First-principles data

We ran DFT-HSE06 on Au on Al's site in Ga7AlAs8 in F-43m (an ordered alloy) (remark: spin-orbit coupling matters here, and is left out; may be too deep; less sure for a partly filled d or f shell) and found that its (0/-) charge transition level above the VBM is 0.45 eV, its (0/-) charge transition level below the CBM is 1.03 eV, its (-/2-) charge transition level above the VBM is 0.88 eV and its (-/2-) charge transition level below the CBM is 0.60 eV. We ran DD-RSH-CAM on a Pt-for-Si substitution (PtSi) in zircon-type hafnium silicate (remark: spin-orbit coupling matters here, and is left out; less sure for a partly filled d or f shell) and found that its (-/2-) charge transition level above the VBM is 5.15 eV and its (-/2-) charge transition level below the CBM is 3.75 eV. When a C-for-O substitution (CO) in A-type lanthanum oxide (total magnetization (μB): 0 for q = +6, 1 for q = +5, metastable minimum for q = +6) is calculated with DFT-HSE06 (remark: one charge is never the lowest (negative U); an unsure charge correction), the (6+/5+) charge transition level above the VBM is 2.92 eV and the (6+/5+) charge transition level below the CBM is 2.32 eV. When Re on Si's site in 4H-SiC in P63mc (in its lowest form at each charge) is calculated with DD-r²SCAN (remark: not checked against measurements), the (0/-) charge transition level above the VBM is 2.77 eV, the d(ET − EV)/dp, 0/-1 level is 5 meV/GPa and the pressure dependence of the (0/-1) level depth below EC, d(EC − ET)/dP is -2 meV/GPa. We ran HISS on S on O's site in HfZrO4 in Pc (on the O site with 2 Hf + 2 Zr neighbours at a mean 2.19 Å, net spin 0 μB at charge +4 and 1 μB at charge +3, in a metastable form at charge +3) (remark: it has rearranged away from the named sites; one charge is never the lowest (negative U); an unsure charge correction; this method missed its lab check) and found that its (4+/3+) charge transition level above the VBM is 3.57 eV and its (4+/3+) charge transition level below the CBM is 2.93 eV. When a Se-for-C substitution (SeC) in monoclinic B4C (boron carbide) in No. 8 (2a site, CN = 6 (B), d_avg = 1.74 Å) is calculated with DD-RSH-CAM, the (2+/0) charge transition level above the VBM is 2.08 eV, the (2+/0) charge transition level below the CBM is 1.93 eV, the (0/2-) charge transition level above the VBM is 3.29 eV and the (0/2-) charge transition level below the CBM is 0.72 eV. When interstitial Mo in amorphous GeS2 (energetically preferred site of each cell, arithmetic mean over cells) is calculated with DD-PBE0 on r²SCAN geometries (remark: not checked against measurements; a learned potential made the glass; the guest binds to a flaw of the glass in some cells; this method may prefer other sites), the (3+/+) charge transition level above the VBM is 0.32 eV. When the vacancy–Ca complex (VGa–CaGa) in GaN (gallium nitride) (total spin moment of 2 μB in the +2 charge state and 1 μB in the +1 charge state) is calculated with DFT-HSE06 (remark: the same atoms are lower as another defect), the (2+/+) charge transition level above the VBM is 0.41 eV and the (2+/+) charge transition level below the CBM is 2.80 eV. When a Bi-for-Se substitution (BiSe) in triclinic ordered GeSe0.75S0.25 in No. 2 (ordered alloy, Wyckoff position 2i, coordinated by 3 Ge at an average distance of 2.57 Å) is calculated with r²SCAN+rVV10 with HSE06 band edges (remark: spin-orbit coupling matters here, and is left out; this method missed its lab check), the (0/-) charge transition level above the VBM is 0.32 eV and the (0/-) charge transition level below the CBM is 1.14 eV. We ran DFT-HSE06 on a Ge-for-Mg substitution (GeMg) in MgO (magnesium oxide) (total spin moment of 1 μB in the +1 charge state and 0 μB in the 0 charge state) (remark: one charge is never the lowest (negative U)) and found that its (+/0) charge transition level above the VBM is 3.67 eV and its (+/0) charge transition level below the CBM is 2.87 eV. We ran DD-RSH-CAM on Pd on Mo's site in 3R-MoS2 in R3m (remark: less sure for a partly filled d or f shell; a charge may not be stable; a lower state may be missing) and found that its (-/2-) charge transition level above the VBM is 1.09 eV and its (-/2-) charge transition level below the CBM is 0.23 eV. When Ni on Al's site in Al7BN8 in Cm (an ordered alloy, on the 4b site with 4 N neighbours at a mean 1.90 Å) is calculated with DFT-HSE06 (remark: less sure for a partly filled d or f shell; a charge may not be stable; the carriers may be the host's own; the host's gap may be too narrow; this method missed its lab check), the (2-/3-) charge transition level above the VBM is 5.04 eV and the (2-/3-) charge transition level below the CBM is 0.01 eV. We ran r²SCAN with HSE06 band edges on an Ir-for-In substitution (IrIn) in monoclinic ordered In0.125Al0.875N in No. 8 (chemically ordered alloy) (remark: spin-orbit coupling matters here, and is left out; less sure for a partly filled d or f shell; the host's gap may be too narrow) and found that its (2+/+) charge transition level above the VBM is 1.72 eV, its (2+/+) charge transition level below the CBM is 2.82 eV, its (+/0) charge transition level above the VBM is 2.44 eV, its (+/0) charge transition level below the CBM is 2.09 eV, its (0/-) charge transition level above the VBM is 3.10 eV and its (0/-) charge transition level below the CBM is 1.44 eV. We ran DD-r²SCAN on the vacancy–Ti complex (VO–TiIn) in bixbyite indium oxide in No. 206 (at the In site with 6 O neighbors (average distance 2.19 Å), spin moment 1 μB in the +2 charge state and 0 μB in the +1 charge state, with the +1 charge state in a metastable structure) (remark: a lower state was found; one charge is never the lowest (negative U); the pair isn't bound at some charges) and found that its (2+/+) charge transition level above the VBM is 3.08 eV and its (2+/+) charge transition level below the CBM is 0.44 eV. We ran DD-RSH-CAM + a hydrogenic model with r²SCAN's band mass on a Si-for-Bi substitution (SiBi) in ferroelectric strontium bismuth tantalate (remark: this method missed its lab check) and found that its (+/0) charge transition level above the VBM is 4.43 eV and its (+/0) charge transition level below the CBM is 0.00 eV. We ran DFT-HSE06 on an Ir-for-Ga substitution (IrGa) in CuAu-type In0.5Ga0.5As (alloy with ordered site occupancies, energetically preferred defect structure taken separately for each charge) (remark: the spin is unsure; not checked against measurements) and found that its (+/0) charge transition level above the VBM is 0.38 eV, its d(ET − EV)/dp, +1/0 level is -7 meV/GPa and its pressure dependence of the (+1/0) level depth below EC, d(EC − ET)/dP is 111 meV/GPa. When an Er-for-Zr substitution (ErZr) in tetragonal ZrO2 (zirconia) in No. 137 is calculated with r²SCAN with HSE06 band edges (remark: the host's gap may be too narrow; the carriers probably lie mostly on the host's atoms; this method missed its lab check; 4f levels left out), the (+/-) charge transition level above the VBM is 1.38 eV and the (+/-) charge transition level below the CBM is 4.33 eV. When the vacancy–Ga complex (VN–GaAl) in AlN (aluminum nitride) (total magnetization (μB): 0 for q = -1, 1 for q = -2, metastable minimum for q = -1) is calculated with HISS (remark: this method missed its lab check), the (-/2-) charge transition level above the VBM is 5.75 eV and the (-/2-) charge transition level below the CBM is 0.86 eV. We ran DFT-HSE06 on a Nb-for-Ga substitution (NbGa) in cubic ordered Ga0.25Al0.75P in No. 215 (chemically ordered alloy) (remark: less sure for a partly filled d or f shell) and found that its (+/0) charge transition level above the VBM is 0.90 eV and its (+/0) charge transition level below the CBM is 1.40 eV. We ran DD-r²SCAN on the F–F complex (FO–FO) in sinoite (disilicon dinitride oxide) (lowest-energy configuration for each charge state) (remark: the pair may not be bound; its two charges lie on unlike sites or axes; not checked against measurements) and found that its (0/2-) charge transition level above the VBM is 5.45 eV, its d(ET − EV)/dp, 0/-2 level is -10 meV/GPa and its pressure dependence of the (0/-2) level depth below EC, d(EC − ET)/dP is 73 meV/GPa. We ran DFT-r2SCAN on the F–Cl complex (FO–ClO) in alpha-alumina in No. 167 (lowest-energy configuration for each charge state) (remark: the pair may not be bound; its two charges lie on unlike sites or axes; not checked against measurements) and found that its (2+/0) charge transition level above the VBM is 6.03 eV, its d(ET − EV)/dp, +2/0 level is 10 meV/GPa and its pressure dependence of the (+2/0) level depth below EC, d(EC − ET)/dP is 40 meV/GPa. We ran DFT-r2SCAN on the vacancy–Sr complex (VO–SrHf) in monoclinic hafnium oxide in No. 14 (at the O site with 3 Hf neighbors (average distance 2.08 Å), spin moment 0 μB in the +2 charge state and 1 μB in the +1 charge state, with the +1 charge state in a metastable structure) (remark: one charge is never the lowest (negative U); this method missed its lab check) and found that its (2+/+) charge transition level above the VBM is 3.05 eV and its (2+/+) charge transition level below the CBM is 1.54 eV. We ran DFT-HSE06 on the Cr interstitial (Cr_{i}) in fluorite calcium fluoride (remark: a lower state may be missing; less sure for a partly filled d or f shell; the host's gap may be too narrow; this method missed its lab check) and found that its (3+/2+) charge transition level above the VBM is 3.26 eV, its (3+/2+) charge transition level below the CBM is 6.18 eV, its (2+/+) charge transition level above the VBM is 5.93 eV, its (2+/+) charge transition level below the CBM is 3.52 eV, its (+/-) charge transition level above the VBM is 8.37 eV and its (+/-) charge transition level below the CBM is 1.08 eV. When a Pb-for-Mg substitution (PbMg) in tetragonal magnesium fluoride is calculated with r²SCAN with HSE06 band edges (remark: spin-orbit coupling matters here, and is left out; an unsure finite-size correction; the host's gap may be too narrow), the (2+/+) charge transition level above the VBM is 2.12 eV and the (2+/+) charge transition level below the CBM is 7.35 eV.